compound & symmetry & functional & reflectance trough wavelength [nm] & reflectance at the dip minimum [%] \\
\hline
TiVFe2 & Fm-3m & DFT (r2SCAN) & 440 & 46 \\
SrAgSi & I$\bar{4}$m2, tetragonal & DFT (r2SCAN) & 420 & 33 \\
ScNi$_6$Ge$_6$ & Immm, orthorhombic & DFT (r2SCAN) & 400 & 41 \\
YAgAuZn & F$\bar{4}$3m, cubic & DFT (r2SCAN) & 420 & 33 \\
ScHfRu$_2$ & P4/mmm, tetragonal & DFT (r2SCAN) & 450 & 42 \\
Y$_5$Rh$_2$Pt$_2$ & Cmce, orthorhombic & DFT (r2SCAN) & 530 & 48 \\
ScNi$_3$B$_2$ & Imma, orthorhombic & DFT (r2SCAN) & 430 & 41 \\
Ti4PdAl & P4/mmm & DFT (r2SCAN) & 410 & 45 \\
La3Ir2Ge4 & C2/m & DFT (r2SCAN) & 600 & 41 \\
Cu$_2$Sn & P4/nmm, tetragonal & DFT (r2SCAN) & 550 & 57 \\
Ba$_3$SrPt$_8$ & R3m, rhombohedral & DFT (r2SCAN) & 420 & 36 \\
La$_8$P$_3$OSe$_4$ & R$\bar{3}$m, rhombohedral & r2SCAN+rVV10 & 660 & 7 \\
Y2Au5Al8Si2 & Cmmm & DFT (r2SCAN) & 480 & 37 \\
Sc$_3$SnN & Pm$\bar{3}$m, cubic & DFT (r2SCAN) & 570 & 31 \\
AgTe$_5$ & Cmcm, orthorhombic & r2SCAN+rVV10 & 720 & 79 \\
K2InTe2 & Cmc21 & r2SCAN+rVV10 & 710 & 21 \\
SrPd$_2$Sn$_2$ & I4/mmm, tetragonal & DFT (r2SCAN) & 470 & 34 \\
Nb$_2$Ir$_9$Cu & P4/mmm, tetragonal & DFT (r2SCAN) & 560 & 61 \\
La6Ga2N & C2/m & DFT (r2SCAN) & 600 & 55 \\
Ti$_5$Mn$_4$Ga & P4/mmm, tetragonal & DFT (r2SCAN) & 460 & 52 \\
Mn$_5$FeCo$_4$ & P4/mmm, tetragonal & DFT (r2SCAN) & 600 & 47 \\
Ba2GdO4 & I4/mmm & DFT (r2SCAN) & 490 & 3 \\
Y$_3$Cu$_2$Si$_4$ & C2/m, monoclinic & DFT (r2SCAN) & 410 & 39 \\
Ta$_6$Nb$_5$W & Immm, orthorhombic & DFT (r2SCAN) & 560 & 45 \\
Mg4TiNb3N8 & R-3m & DFT (r2SCAN) & 700 & 8 \\
Ca3Ru4Ge4 & I-43m & DFT (r2SCAN) & 480 & 33 \\
ZrCu$_2$Al$_4$ & P2$_1$/m, monoclinic & DFT (r2SCAN) & 650 & 54 \\
Ba$_4$Nb$_3$VO$_{12}$ & Im$\bar{3}$m, cubic & r2SCAN+U & 540 & 4 \\
ZrRu3Al2 & P4/mmm & DFT (r2SCAN) & 720 & 36 \\
Hf$_3$Pd$_2$ZnAl$_3$ & P$\bar{6}$2m, hexagonal & DFT (r2SCAN) & 530 & 53 \\
ZrNbAl$_4$ & F$\bar{4}$3m, cubic & DFT (r2SCAN) & 730 & 48 \\
PdAlO2 & R-3m & DFT (r2SCAN) & 500 & 28 \\